Computed values

Within rev-vdW-DF2, the reaction Ru(chd)(CO)* → Ru(CO)* + chd* on Al/Ru-terminated RuAl(110) (chd: 1,3-cyclohexadiene) (remark: the saddle has no imaginary mode on a rigid slab; close to its periodic image, so may depend on the cell's size; DFT didn't follow the whole path) is found to have a Ru-C distance in the transition state (breaking bond) of 2.90 Å, a net Bader charge on the adsorbate in the transition state of -1.71 e and a zero-point correction to the forward barrier of -0.01 eV.